- subsurface F interstitial in W(110), 3 F* per cell, areal density 5.3 nm⁻², weakest-binding one moved to its minimum-energy site 2.15–4.3 Å under the surface, other F* staying adsorbed: rev-vdW-DF2 largest shift in a host atom's position caused by all fluorine atoms in the cell 0.52 angstrom, host-lattice strain energy per cell due to all F atoms 3.01 eV
- glassy In2O3, In atom (bonded to 6 O at 2.07 to 2.30 Å), pristine, quenched model 3: DFT (r2SCAN) (remark: such values missed their lab check, which had only other elements; a learned potential made the glass) ¹¹⁵In NMR quadrupolar coupling parameter C_Q -131 MHz, asymmetry parameter η of the electric field gradient tensor 0.60
- CaLiSi2 [No. 62], r2SCAN-relaxed structure, b < a < c: PBEsol + Boltzmann transport with a constant mean free path (remark: the same calculation in r2SCAN missed its lab check; so anisotropic that a polycrystal's value can lie far from the mean) ordinary Hall coefficient for B ∥ a and ωcτ ≪ 1 at 295 K (RH < 0 for electrons) 4.50 ×10⁻¹⁰ m³/C, ordinary Hall coefficient for B ∥ b and ωcτ ≪ 1 at 295 K (RH < 0 for electrons) 8.38 ×10⁻¹⁰ m³/C, weak-field ordinary Hall constant at 295 K for a c-axis field (positive if hole-like) 4.96 ×10⁻¹⁰ m³/C, 295 K ordinary Hall coeff. (low field, avg. over directions, − for electrons, + for holes) 5.95 ×10⁻¹⁰ m³/C
- process HNC(g) + e⁻ → NH(g) + C⁺(g) + 2e⁻, parent molecule: hydrogen isocyanide: r2SCAN-D4//ωB97X-D3(BJ) thermochemical threshold Eth(0 K) 20.51 eV
- OH-covered a-InGaZnO4 with 6.9 OH nm⁻², reaction O-H* + O-Hf(NEtMe)3* → (O)2Hf(NEtMe)2* + HNEtMe (later ligand exchange; following O-H* + Hf(NEtMe)4 → O-Hf(NEtMe)3* + HNEtMe; the grafted Hf is bonded to two O of the surface), periodic surface cell, 1.16 nm²: r2SCAN+rVV10 (remark: one patch of a glass that a learned potential made) ZPE(TS) − ZPE(initial state of the path) -0.11 eV
- GeS2 with an amorphous structure, reaction Ge-S + H2O → Ge-OH + H-S of one molecule with one Ge-S bond, local geometry of one site picked for low-energy transition and final states: 2.14 Å bond from the attacked Ge (3 S ligands) to the leaving S (bound to 2 Ge, 100° apart): PBE0-D3(BJ) on r2SCAN+rVV10 geometries (remark: the same calculation in r2SCAN+rVV10 missed its lab check on reaction energies; a learned potential made the glass; the attacked bond doesn't fully break) product-state energy with the free molecule plus empty glass as the zero of energy (negative = more stable) -0.77 eV
- H2* + Cl* → HCl* + H* step on the Al-terminated (110) facet of Al3Ta: optB88-vdW//rev-vdW-DF2 (remark: not checked against measurements) ΔE_rxn (species adsorbed separately) 1.51 eV
- m-phase HfO2 (P21/c), Sc dopant at 6.25% of cation sites, O vacancies at 1.56% (charge-compensating) and 3.12% (uncompensated) of O sites, fully relaxed, single Hf30Sc2O61 SQS: DFT (LDA) (remark: not checked against measurements) calculated energy gap (counting any defect levels) 0.77 eV